First-principles data

Task: estimate the HSE06 result for a carbon–carbon defect pair (C_N–C_N) in aluminium nitride (charge -1, spin 1/2, about Cs symmetry, nucleus: Al with 1 C at 1.91 Å and 3 N at 1.91 to 1.93 Å, 1.91 Å from the atom with the most spin) (remark: the isotropic part lacks core polarization).
Answer: smallest-magnitude principal value of the ²⁷Al hyperfine tensor 7.97 MHz, principal ²⁷Al hyperfine coupling of second-largest magnitude 8.07 MHz and principal ²⁷Al hyperfine coupling of largest magnitude 13.9 MHz

Q: What does rev-vdW-DF2 give for SiH3SiH2SiH2/C54-TiSi2(111) (Si termination, C6H6 precoverage 1.7 nm⁻²) (slab area 1.82 × 10⁻¹⁴ cm² per cell) (remark: an adsorbed state may be short-lived)?
A: The shortest silicon-silicon bond from adsorbate to surface is 2.72 Å, the shortest adsorbate-to-substrate Si–Ti bond distance is 2.74 Å, the shortest adsorbate-to-substrate H–Ti bond distance is 1.85 Å, the length of the longest Si-H bond within the adsorbed species is 1.73 Å and the longest Si-Si bond length in the adsorbate is 2.38 Å.

Q: What does optB88-vdW//rev-vdW-DF2 give for the conversion of adsorbed Cp to adsorbed CHCHCHCHCH on Ir(100) (remark: the same calculation in rev-vdW-DF2 missed its lab check)?
A: The Ea from the adsorbed reactant is 0.99 eV.

Q: What does rev-vdW-DF2 give for the band of the Si-O stretch of O bonded to In and Si (one mode per cell) at the reacting site after the step In-O-H* + HfCl4 → In-O-HfCl3* + HCl (earlier: InMe3 binds at O-H and loses Me as CH4, then H2O replaces the grafted group's Me with OH, releasing CH4 (twice)) on hydroxylated α-cristobalite SiO2(101) (single silanols, 4.9 OH/nm²) (computational cell 1.6 nm² in area) (remark: such values missed their lab check in r2SCAN+rVV10; the product may have lower forms)?
A: The harm. freq. is 1022 cm-1.

Task: estimate the BEEF-vdW on rev-vdW-DF2 geometries result for an ordered monolayer of the phosphonic acid C11H23O3P (R-PO(OH)2 → RPO3H* + ½ H2, R = undec-10-enyl) on bare Pt(111) surface (3.75 molecules/nm², 1 per cell) (remark: not checked against measurements).
Answer: energy of reaction per attached molecule starting from the unfunctionalised substrate and the gas (negative if downhill) -0.93 eV and Φ_bare 5.92 eV

Q: What does r2SCAN with HSE06 band edges + a polaron self-interaction correction give for a zirconium dopant on a carbon site in silicon carbodiimide nitride in Aea2 (remark: less sure for a partly filled d or f shell; the host's gap may be too narrow)?
A: The (+/0) defect level above the top of the valence band is 2.07 eV and the (+/0) defect level below the bottom of the conduction band is 3.70 eV.

Q: What does r2SCAN give for P21/c Hf0.5Zr0.5O2 with N and F substituting for 3.12% and 3.12% of the anions respectively (fully relaxed Hf16Zr16O60N2F2 supercell, one special quasi-random structure) (remark: not checked against measurements)?
A: The theoretical E_gap (counting any defect levels) is 4.11 eV.

Task: estimate the optB88-vdW//rev-vdW-DF2 result for Ru(Me-amd)2(CO)2 adsorbed on Ru(0001) precovered with 5.7 CO per nm² (1.59 nm² cell, Me-amd: N,N'-dimethylacetamidinate) (remark: the same calculation in rev-vdW-DF2 missed its lab check on clean surfaces).
Answer: adsorption energy ΔE_ads (exothermic negative) -4.28 eV and ΔE_ads relative to the clean surface (positive = weaker adsorption) 0.33 eV

Task: estimate the PBEsol on r2SCAN+rVV10 geometries result for a free-standing (100) film of 6 cation layers cut from polar orthorhombic (Pca21) HfO2 (polar axis c, 1×2 cell, bare, doped with 1 Nb for Hf and 1 N for O per 51 Å² cell, dopants in the outermost cation layer) (remark: not checked against measurements; the doped film is only metastable).
Answer: solution energy of niobium for host + monoclinic NbON → Nb-doped host + monoclinic HfO2 -0.251 eV per Nb and doping-induced shift of the dopant-side vacuum level relative to the far-side vacuum level -0.26 eV

Task: estimate the r2SCAN with semicore states result for an O atom (bonded to 3 In and 1 Zn at 2.12 to 2.48 Å) in amorphous In-Ga-Zn oxide (In:Ga:Zn = 5:1:3) (defect-free, quenched sample 6) (remark: such values missed their lab check; a learned potential made the glass).
Answer: oxygen-17 quadrupolar coupling C_Q 2.95 MHz

Task: estimate the LDA result for a bilayer of ZrSSe (Se-Zr-S from the bottom) on ZrS2 sliding from AbC AcB to AbC BaC stacking (sites lettered from the bottom, anions in capitals, strained to a common lattice) (remark: not checked against measurements).
Answer: in-plane lattice parameter a 3.631 Å, shift in the vacuum electrostatic potential step, Δ(V_above − V_below) -188.2 mV, switchable 2D polarization (half the absolute change in out-of-plane dipole moment per unit area) 0.833 pC/m, interlayer sliding barrier, starting from the AbC AcB stacking 13.86 meV per unit cell, Eb per area for sliding from AbC AcB stacking order 1.214 meV/Å² and interlayer sliding barrier, starting from the AbC BaC stacking 9.51 meV per unit cell

Task: estimate the RPBE//rev-vdW-DF2 result for the reaction Co(tmeda)Cl2* + Si* → Co(tmeda)Cl* + SiCl* on Co/Si-terminated CoSi2(110) (tmeda: tetramethylethylenediamine) (remark: this method puts whole depositions too far uphill).
Answer: reaction energy with each species adsorbed separately -1.45 eV

Task: estimate the HSE06 on r2SCAN geometries result for an O atom (bonded to 3 Ga; 3.27 Å from the defect) at an O vacancy holding one H (charge -1; as H on metal; the missing O was bonded to 1 In, 1 Ga and 1 Zn; nearest metals Zn at 1.5 Å, Ga at 1.8 Å, In at 2.0 Å, Ga at 2.7 Å and Zn at 3.5 Å) in amorphous In-Ga-Zn-O (In:Ga:Zn = 2:1:1) (remark: such values missed their lab check; a learned potential made the glass; the structure isn't a minimum in HSE06; it may ionize in a larger cell; metals trap two of the electrons, and in HSE06 such forms are almost never as stable as charge +1).
Answer: oxygen-17 quadrupolar coupling C_Q 4.31 MHz

Task: estimate the G0W0@ωB97X-D3(BJ)//ωB97X-D3(BJ) result for gaseous MoCl3(OiPr) (name: trichloro(isopropoxo)molybdenum) (remark: not checked against measurements).
Answer: binding energy of occupied level 1 counted down from the HOMO, degenerate levels counted once 8.5 eV, binding energy of occupied level 2 counted down from the HOMO, degenerate levels counted once 11.2 eV, binding energy of occupied level 3 counted down from the HOMO, degenerate levels counted once 11.4 eV, binding energy of occupied level 4 counted down from the HOMO, degenerate levels counted once 11.6 eV, binding energy of occupied level 5 counted down from the HOMO, degenerate levels counted once 11.6 eV and binding energy of occupied level 6 counted down from the HOMO, degenerate levels counted once 12.0 eV

Task: estimate the RPBE at r2SCAN's lattice result for Al on Ge's site next to N on O's site in rutile GeO2 in P42/mnm (charge +4, C1 symmetry) (remark: the defect has a further local mode, which wasn't calculated; further local modes may be missing).
Answer: average N–O bond length over 2 bonds to the defect N 1.281 Å and average Al–O bond length over 3 bonds to the defect Al 1.748 Å

Q: What does HSE06 give for a carbon–vacancy defect pair (C_P–v_P) in indium monophosphide (charge +1, spin 1/2, about Cs symmetry, nucleus: In with 3 P at 2.53 to 2.54 Å, with the most spin) (remark: this charge is never the stable one)?
A: The Voronoi spin population of the atom is 0.287 electrons, the integrated s spin density inside the atomic PAW sphere is 0.028 electrons, the site-projected net spin of p character (PAW sphere) is 0.129 electrons and the d-projected spin magnetization within the atom's PAW sphere is 0.004 electrons.

Task: estimate the r2SCAN+rVV10 result for a (001)-oriented ferroelectric PbTiO3 film (P4mm) sandwiched between short-circuited ruthenium-terminated RuAl(001) electrodes (16-cation-plane film, TiO2-terminated at the bottom and PbO-terminated at the top, RuAl (CsCl type) strained to the film in-plane lattice, sharp interfaces, single domain, polarization up, toward the top electrode) (remark: not checked against measurements).
Answer: bulk ⟨Δz⟩ (mean out-of-plane polar cation–anion offset) 0.41 Å

Task: estimate the ωB97M-V/SMD//B3LYP-D4 result for the second transition state in the aqueous cleavage of the Si-C bond of Si(OH)F2-CH2SiH3 (a cluster model of SiC or SiCO) by HF with H3O⁺ (3 further explicit waters, etchant at 1 mol/L, its parts already together, associative path; at this point: Si-O forms, Si-C breaks and H transfer).
Answer: Wiberg bond order between the central Si and the leaving C 0.49, IAO-derived charge of the silicon center 1.97 e and IAO partial charge of the leaving carbon atom -1.07 e

Q: What does HISS give for the nitrogen-vacancy–hydrogen complex near the interface of Al2O3-capped Al0.25Ga0.75N(0001) (1.5 Å from the Al2O3/Ga-face Al0.25Ga0.75N(0001) interface (interface 1), on the Al0.25Ga0.75N side) (remark: one site in one model; the defect moves or rebonds away from this site; includes a wider rearrangement of the stack; an unsure charge correction; the passivant doesn't stay bonded at the defect; its depth differs with its charge; not checked against measurements)?
A: The final-minus-initial energy of the passivation reaction, exchanging atoms with molecular H2, at EF = Ev + Eg/2 of Al0.25Ga0.75N is 0.86 eV.

Q: What does HSE06 on r2SCAN geometries give for an In atom (bonded to 6 O; 3.50 Å from the defect) at interstitial H (charge +1; as a hydroxyl; nearest metals In at 2.6 Å, In at 2.6 Å, In at 2.8 Å, Ga at 2.8 Å and Ga at 3.0 Å) in amorphous ternary oxide containing indium and gallium in a mole ratio of 2 to 1 (remark: such values missed their lab check, which had only other elements; a learned potential made the glass; the sign means little, as η is near 1)?
A: The QCC C_Q for In-115 is 220 MHz.

Q: What does r2SCAN with semicore states give for an O atom (bonded to 3 Zn at 1.91 to 1.95 Å) in amorphous Ga-Zn oxide (Ga:Zn = 1:2) (defect-free, quenched sample 4) (remark: such values missed their lab check; a learned potential made the glass)?
A: The oxygen-17 quadrupolar coupling C_Q is 2.57 MHz.

Q: What does binary-encounter-Bethe (BEB) theory on G0W0 levels//ωB97X-D3(BJ) give for gaseous SnCl3(NH2) (name: amidotrichlorotin) (remark: this method missed its lab check)?
A: The maximum total EI cross section is 16.1 Å².

Task: estimate the optB86b-vdW result for 6-layer MoS2 stacked AbA BcB AbA CaC BcB CaC from bottom to top (stacking notation starts at the bottom, capitals mark anions) (remark: not checked against measurements; this method probably binds layers somewhat too strongly).
Answer: binding energy per pair of adjacent layers 25.23 meV/Å²

Task: estimate the rev-vdW-DF2 result for the band of the O-H stretch of hydrogen-bonded OH bonded to two Al (the lower in wavenumber of 2 such; one mode per cell) at the reacting site after the step O-H* + HfCl4 → O-HfCl3* + HCl on amorphous Al2O3 with a surface OH density of 7.2 nm⁻² (computational cell 1.1 nm² in area) (remark: such values missed their lab check in r2SCAN+rVV10; one small patch, and a learned potential made the glass; other bonds also changed, which the equation doesn't show; the product may have lower forms).
Answer: harm. freq. 2748 cm-1